Simulation summary

According to r2SCAN+rVV10, a free-standing (10-11) film of 4 cation layers cut from hexagonal (P-3m1) La2O3 (indexed on a 3.9 × 3.9 × 6.1 Å cell, bare) (remark: not checked against measurements; the k-mesh can miss a band edge) has an ionisation energy (mean of both faces) of 2.40 eV, an electron affinity (mean of both faces) of 0.82 eV and a calculated band gap (counting any surface states) of 1.56 eV.

According to CCSD(T)//ωB97X-D3(BJ), the gas-phase dissociative electron attachment e⁻ + CH2SiH3 → SiH3CH⁻ + H (parent molecule: silylmethyl radical) (remark: not checked against measurements) has a thermochemical threshold energy at 0 K of 3.25 eV.

According to r²SCAN, fcc Rh(100) with an O coverage of 4.3 atoms/nm², randomly deposited and annealed (2 structures sampled and averaged, surface repeat unit of 116 Å²) (remark: not checked against measurements; the samples are probably one ordered structure) has a fraction of reflected electrons that keep their in-plane wavevector of 0.26 and a fraction of electrons reflected into another band of 0.51.

At the HSE06 on r2SCAN+rVV10 geometries level, non-polar orthorhombic (Pbcn) HfO2 with uncompensated vacancies on 6.25% of the O sites (σ = 0, Hf32O60 supercell) (remark: not checked against measurements) shows an energy relative to the polar Pca21 phase of 42.5 meV per formula unit.

At the HSE06 level, interstitial N in monoclinic HfO2 (P21/c) (net spin 1 μB at charge -2 and 0 μB at charge -3) (remark: one charge is never the lowest (negative U); the same atoms are lower as another defect) shows a mass-weighted displacement ΔQ between the charge states (-2/-3) of 7.46 amu^½ Å and a largest displacement of an atom between the charge states (-2/-3) of 0.46 Å.

According to r2SCAN-D4//ωB97X-D3(BJ), gaseous CF2CFCF2 (name: pentafluoroallyl radical) (remark: not checked against measurements) has a vertical ionization energy of 8.02 eV, a vertical electron affinity of -0.10 eV and an anion vertical detachment energy of 2.11 eV.

At the r2SCAN+rVV10 level, Si-doped tetragonal ZrO2 (P42/nmc) with 6.25% of the cation sites substituted (on a (001) polar-phase template at -3% epitaxial strain, in its own energetically favored orientation, one Zr30Si2O64 quasirandom configuration) (remark: the tetragonal cell is distorted, and is tetragonal only on average) shows a mean Bader charge of Si of 3.32 e, a mean Bader charge of Zr of 2.69 e and a mean Bader charge of O of -1.36 e.

According to r2SCAN+rVV10, the reaction Mo(PhEt)2 → Mo(PhEt)* + PhEt* (Mo(PhEt)2 = bis(ethylbenzene)molybdenum) at a full inhibitor layer of bis(dimethylamino)dimethylsilane (bound by SiMe2(NMe2)2 → SiC6H17N2* + ½ H2; 2.0 per nm²) on clean (110) facet of Mo (surface cell area 1.54 nm²) (remark: not checked against measurements; a higher saddle may lie on the way; from a constrained structure, not a true saddle; the inhibitors move aside, over an unknown barrier) has an activation barrier (from the adsorbed state) of 3.82 eV.

At the binary-encounter-Bethe (BEB) theory on Hartree-Fock orbitals with an ωB97M-V threshold level, gaseous Ti(O)H2 (name: dihydridooxotitanium) (remark: not checked against measurements; Hartree-Fock's electronic state may differ from DFT's) shows a peak total electron-impact ionization cross section of 5.89 Å² and an electron energy at the peak of the ionization cross section of 76 eV.

At the r2SCAN+rVV10 level, the reaction Si-O + HCl → Si-Cl + H-O of one molecule with one Si-O bond in amorphous Si2N2O (at one 1.64 Å bond picked as typical, with the attacked Si bonded to 1 O and 3 N, and the leaving O to 2 Si at an angle of 126° to the bond) (remark: not checked against measurements; a learned potential made the glass) shows an energy of the molecule beside the bond before it reacts (relative to the free gas and the empty glass) of -0.06 eV.

According to LAK with a full core hole on r2SCAN geometries, an O atom (of a hydroxyl; neighbours Zn at 2.01 Å (which has 4 O), In at 2.29 Å (6 O), In at 2.40 Å (5 O); H at 0.993 Å; 0.99 Å from the defect) at interstitial H (charge +1; as a hydroxyl; nearest metals Zn at 2.3 Å, Zn at 2.3 Å, In at 2.6 Å, Ga at 2.8 Å and In at 3.0 Å) in amorphous oxide with a metal composition of In:Ga:Zn = 2:1:1 (remark: such values missed their lab check; a learned potential made the glass) has a shift of the onset of the O K-edge absorption (relative to the same atom without the defect) of 1.81 eV and a shift of the centroid of the O K-edge absorption (relative to the same atom without the defect) of 1.32 eV.

At the rev-vdW-DF2 level, SiHCl3 adsorbed on Si-terminated t-MoSi2(112) shows a longest Cl-Si bond length within the adsorbate of 2.05 Å and a Si-H bond length within the adsorbate of 1.48 Å.

According to HSE06 on r2SCAN geometries, an O atom (bonded to 1 In, 1 Ga and 2 Zn; 3.64 Å from the defect) at interstitial H (charge +1; as a hydroxyl; nearest metals Ga at 2.3 Å, In at 2.5 Å, In at 2.8 Å, In at 3.1 Å and Zn at 3.2 Å) in InGaZnO4 (amorphous, quench rate = 3 K/ps) (remark: such values missed their lab check; a learned potential made the glass; the sign means little, as η is near 1) has a quadrupole coupling C_Q of ¹⁷O of -3.08 MHz.

According to RPBE//rev-vdW-DF2, Sc(Me-amd) adsorbed on Sc/Si-terminated ScSi(010) (axes c < a < b) (Me-amd: N,N'-dimethylacetamidinate) (remark: the same calculation in rev-vdW-DF2 missed its lab check; the program warned about an electronic state) has a formation energy (against Sc(s), CH4(g), NH3(g) and H2(g)) of 4.39 eV.

According to r²SCAN, an O atom (bonded to 2 In and 1 Zn; 2.71 Å from the defect) at interstitial H (charge -1; as H on metal; nearest metals Zn at 1.7 Å, In at 1.9 Å, Zn at 2.7 Å, Ga at 2.9 Å and Zn at 3.4 Å) in amorphous oxide with a metal composition of In:Ga:Zn = 1:1:2 (remark: such values missed their lab check; a learned potential made the glass; usually not the lowest form at this charge; includes a lasting rearrangement of the glass) has a quadrupole coupling C_Q of ¹⁷O of 5.03 MHz and a field-gradient asymmetry η of 0.19.

According to r²SCAN, I trapped at a vacancy of Ti in titanium(III) nitride (Fm-3m) (remark: not checked against measurements; the small cell strains the interstitial, raising its energy) has a log10 of the vacancies per host atom needed to trap half of the I (100 °C) of -65.1, a log10 of the vacancies per host atom needed to trap half of the I (400 °C) of -36.2 and a log10 of the vacancies per host atom needed to trap half of the I (800 °C) of -22.8.